Simulation summary

## zinc blende Ga0.75Sc0.25N with La on 8.33% of the cation sites, stress-free, one quasi-random Ga32Sc12La4N48 cell
r2SCAN+rVV10 results
effective coordination number of nitrogen: 3.7
mean bond length at N sites: 2.001 Å

## gaseous Sn(nBu)Cl3⁻, doublet, anion of: butyltrichlorotin
ωB97X-D3(BJ) results
minimum Hirshfeld spin population on any Cl atom: 0.07
maximum Hirshfeld net spin (α − β) at any one chlorine centre: 0.17

## interstitial H in amorphous In-Ga-Zn-O with an In:Ga:Zn atomic ratio of 2:1:1, average for O sites with 1 In, 1 Ga and 1 Zn nearest neighbors
DFT-r2SCAN results
remark: a learned potential made the glass; not checked against measurements
ΔE relative to the O-site average, q = +1: -0.18 eV

## the gas-phase ion-pair formation e⁻ + SiH2Me → SiHMe⁺ + H⁻ + e⁻
B2GP-PLYP-D3(BJ)//ωB97X-D3(BJ) results
remark: not checked against measurements
thermochemical reaction threshold ΔE(0 K): 10.56 eV

## the gas-phase ion-pair formation e⁻ + AlMe3(NH3) → AlMe2(NH3)⁺ + CH3⁻ + e⁻
CCSD(T)//ωB97X-D3(BJ) results
remark: not checked against measurements
thermochemical reaction threshold ΔE(0 K): 8.53 eV

## gas-phase dissociative ionization e⁻ + InMe(OH) → InMe⁺ + OH + 2 e⁻
CCSD(T)//ωB97X-D3(BJ) results
remark: not checked against measurements
thermochemical reaction threshold ΔE(0 K): 9.85 eV

## H-adsorbed Si(111) (θ = 10.4 H/nm², clean starting surface: 2×2 with adatoms and rest atoms), reaction 1/2 H2(g) → H(surface), surface unit cell of 1.53 nm²
r2SCAN+rVV10 results
remark: this method missed its lab check on metals; a rebuilt layer, which a real surface needn't reach
mean reaction energy between zero coverage and this coverage: -0.79 eV
mean ΔE$_{rxn}$ from 7.8 nm⁻² up to this coverage: -0.35 eV

## one Ir atom on free-standing monolayer 1T-ZrS2 with one S vacancy in the upper face
r2SCAN+rVV10 results
remark: this method missed its lab check
binding strength at the deepest site, measured from the isolated atom (positive if bound): 6.63 eV
E$_{TS}$ (through-sheet penetration, free atom = 0): -4.70 eV
energy relative to bulk Ir at its deepest site: 0.95 eV
transition-state energy of through-layer migration, bulk iridium as reference: 2.89 eV
ΔE$_{min}$ (ref. adatom on pristine sheet): -1.38 eV
energy relative to an adatom on the pristine sheet at the transition state for passing through: 0.56 eV

## low-density amorphous InGaZnO$_{4}$ (4.75 g/cm³), O atom (bonded to 1 In, 1 Ga and 2 Zn; 3.10 Å from the defect) at an O vacancy holding one H (charge +1; as H on metal; the missing O was bonded to 3 In; nearest metals In at 1.9 Å, In at 2.1 Å, In at 2.1 Å, Zn at 3.2 Å and Zn at 3.4 Å)
DFT-r2SCAN results
remark: such values missed their lab check; a learned potential made the glass
¹⁷O quadrupole coupling C_Q (eQV_zz/h): 3.78 MHz
quadrupole asymmetry parameter η: 0.58

## Si dangling bond with two Ge back bonds and one O back bond near the interface between a HfO$_{2}$/SiO$_{2}$ stack and Si$_{0.75}$Ge$_{0.25}$(001) strained to the Si lattice constant, 0.4 Å into the Si0.75Ge0.25 from interface 4, the lower (001) face of Si0.75Ge0.25 against SiO2, total charge -1, reaction: Si-H + H in a bond of the channel → bare Si + H2
HSE06 + transition-state theory with a kT/h prefactor results
remark: one path at one site in one model; the bonds that change differ from those named; the products have a lower arrangement; this method missed its lab check
log10 of the reverse-reaction rate per second with zero-point vibrational energy correction, 125 °C: 5.1
log10 of the reverse-reaction rate per second with zero-point vibrational energy correction, 400 °C: 8.5

## Bi-site O in free-standing BiOCl single layer
rev-vdW-DF2 results
remark: such values missed their lab check
(-/0) CTL above the VBM: 0.64 eV
(-/0) CTL below the CBM: 2.11 eV
ε(0/-1) − E$_{vac}$: -7.02 eV
(2-/-) CTL above the VBM: 1.64 eV
(2-/-) CTL below the CBM: 1.11 eV
ε(-1/-2) − E$_{vac}$: -6.02 eV

## Mo(110), with half a layer of O in threefold hollows (2×1), recoil ejection of Mo from the surface, kick along the outward normal to the Mo atom, which has 10 Mo-Mo and 1 Mo-O bonds to the surface and lies 1.20 Å below the highest atom, 1.12 nm² cell at 0 K, one trajectory after a recoil of 9.246 eV
r2SCAN molecular dynamics results
site-projected magnetic moment of the Mo (atomic spheres) at 13.78 fs: 0.00 μ_B
site-projected magnetic moment of the Mo (atomic spheres) at 25.75 fs: 1.85 μ_B
site-projected magnetic moment of the Mo (atomic spheres) at 41.68 fs: 3.19 μ_B
site-projected magnetic moment of the Mo (atomic spheres) at 59.28 fs: 3.92 μ_B
site-projected magnetic moment of the Mo (atomic spheres) at 77.28 fs: 4.13 μ_B
site-projected magnetic moment of the Mo (atomic spheres) at 98.28 fs: 4.08 μ_B

## RuSi (ruthenium monosilicide) (space group Pm$\bar{3}$m, #221), one O atom captured by the Si monovacancy, O at a site neighboring 1 Si
r2SCAN+rVV10 on rescaled r2SCAN geometries results
remark: not checked against measurements
ZPE-uncorrected E$_{bind}$(O_i–vacancy) with attraction taken as positive: 1.13 eV
trapping energy of interstitial oxygen at the vacancy (positive if trapping is favourable, including r2SCAN zero-point energy): 1.12 eV

## the reaction CHNH2* → CNH2* + H* on Ni/Si-terminated NiSi(111)
harmonic transition-state theory on rev-vdW-DF2 results
remark: this method missed its lab check on barriers
base-10 logarithm of the forward reaction rate constant in s⁻¹ at 200 °C: 1.6
base-10 logarithm of the forward reaction rate constant in s⁻¹ at 300 °C: 3.8
base-10 logarithm of the forward reaction rate constant in s⁻¹ at 400 °C: 5.4
log10 k$_{b}$ (s⁻¹ per site, unit coverages) at 300 °C: 5.6

## SrTiO$_{3}$ in the perovskite structure with 1 La and 1 Al substituting for Sr and Ti, respectively, per 4 f.u., lowest arrangement found, (111) film at 0% biaxial strain, space group P1, pseudocubic axes a ≤ b ≤ c, single domain at 0 K and fixed strain
DFT-PBEsol results
remark: the same calculation in r2SCAN+rVV10 missed its lab check; functionals disagree on how polar it is; for one orientation of the dopants; the cell is polar, so this may be a frozen ferroelectric's response; omits the quantum motion that keeps real SrTiO3 non-polar
lowest principal static k-value: 65.3
intermediate principal component of the diagonalized static dielectric tensor: 105
largest principal static dielectric constant: 171

## S-covered Cu(111) at a coverage of 6.1 S atoms/nm², starting from the clean surface, surface unit cell of 0.66 nm²
r2SCAN+rVV10 results
remark: this method missed its lab check on level shifts
surface work function: 6.01 eV
change in work function from the unmodified surface: 1.07 eV